Simulation summary

Within binary-encounter-Bethe (BEB) theory on G0W0 levels//ωB97X-D3(BJ), gaseous GeH(CF3) (name: hydrido(trifluoromethyl)germanium) (remark: not checked against measurements) is found to have a Maxwellian EII rate coefficient at kT_e = 2 eV of 1.6e-16 m³/s, a Maxwellian EII rate coefficient at kT_e = 3 eV of 1.3e-15 m³/s, a Maxwellian EII rate coefficient at kT_e = 5 eV of 9.1e-15 m³/s and a Maxwellian EII rate coefficient at kT_e = 10 eV of 5.1e-14 m³/s.
Within binary-encounter-Bethe (BEB) theory on G0W0 levels//ωB97X-D3(BJ), gaseous V(O)H2 (name: dihydridooxovanadium) (remark: not checked against measurements) is found to have a Maxwellian EII rate coefficient at kT_e = 2 eV of 1.5e-16 m³/s, a Maxwellian EII rate coefficient at kT_e = 3 eV of 1.3e-15 m³/s, a Maxwellian EII rate coefficient at kT_e = 5 eV of 8.9e-15 m³/s and a Maxwellian EII rate coefficient at kT_e = 10 eV of 4.5e-14 m³/s.
gaseous Mg(SH)2 (name: bis(sulfanyl)magnesium) was studied in binary-encounter-Bethe (BEB) theory on G0W0 levels//ωB97X-D3(BJ) (remark: not checked against measurements), where its Maxwellian EII rate coefficient at kT_e = 2 eV equals 5.8e-16 m³/s, its Maxwellian EII rate coefficient at kT_e = 3 eV equals 4.2e-15 m³/s, its Maxwellian EII rate coefficient at kT_e = 5 eV equals 2.4e-14 m³/s and its Maxwellian EII rate coefficient at kT_e = 10 eV equals 1e-13 m³/s.
Within binary-encounter-Bethe (BEB) theory on G0W0 levels//ωB97X-D3(BJ), gaseous CoF4 (name: cobalt tetrafluoride) (remark: not checked against measurements) is found to have a Maxwellian EII rate coefficient at kT_e = 2 eV of 1.7e-17 m³/s, a Maxwellian EII rate coefficient at kT_e = 3 eV of 3.1e-16 m³/s, a Maxwellian EII rate coefficient at kT_e = 5 eV of 3.8e-15 m³/s and a Maxwellian EII rate coefficient at kT_e = 10 eV of 3.1e-14 m³/s.
Within binary-encounter-Bethe (BEB) theory on G0W0 levels//ωB97X-D3(BJ), gaseous SiMe2(CF3) (name: dimethyl(trifluoromethyl)silicon) (remark: not checked against measurements) is found to have a Maxwellian EII rate coefficient at kT_e = 2 eV of 2.7e-16 m³/s, a Maxwellian EII rate coefficient at kT_e = 3 eV of 2.1e-15 m³/s, a Maxwellian EII rate coefficient at kT_e = 5 eV of 1.4e-14 m³/s and a Maxwellian EII rate coefficient at kT_e = 10 eV of 8.3e-14 m³/s.
gaseous FeH2(CO)2 (name: dicarbonyldihydridoiron) was studied in binary-encounter-Bethe (BEB) theory on Hartree-Fock orbitals with an ωB97M-V threshold (remark: not checked against measurements), where its Maxwellian EII rate coefficient at kT_e = 2 eV equals 2e-16 m³/s, its Maxwellian EII rate coefficient at kT_e = 3 eV equals 1.6e-15 m³/s and its Maxwellian EII rate coefficient at kT_e = 5 eV equals 1e-14 m³/s.
gaseous WCl4(OH) (name: tetrachloro(hydroxo)tungsten) was studied in binary-encounter-Bethe (BEB) theory on G0W0 levels//ωB97X-D3(BJ) (remark: not checked against measurements), where its Maxwellian EII rate coefficient at kT_e = 2 eV equals 4.3e-16 m³/s, its Maxwellian EII rate coefficient at kT_e = 3 eV equals 3.9e-15 m³/s, its Maxwellian EII rate coefficient at kT_e = 5 eV equals 2.7e-14 m³/s and its Maxwellian EII rate coefficient at kT_e = 10 eV equals 1.4e-13 m³/s.
gaseous SnMe3(CF3) (name: trimethyl(trifluoromethyl)tin) was studied in binary-encounter-Bethe (BEB) theory on G0W0 levels//ωB97X-D3(BJ) (remark: not checked against measurements), where its Maxwellian EII rate coefficient at kT_e = 2 eV equals 2.6e-16 m³/s, its Maxwellian EII rate coefficient at kT_e = 3 eV equals 2.5e-15 m³/s, its Maxwellian EII rate coefficient at kT_e = 5 eV equals 1.9e-14 m³/s and its Maxwellian EII rate coefficient at kT_e = 10 eV equals 1.1e-13 m³/s.